formula, system, theory, remark, segregation energy from a substitutional site in bulk Ir (negative if bound) [eV]
Mg segregated at the Σ5 (210)[001] symmetric tilt grain boundary in fcc Ir, "Ir substitutional site, 2.8 Å off the boundary plane, 1 solute/0.83 nm²", DFT (r2SCAN), this method missed its lab check, -0.14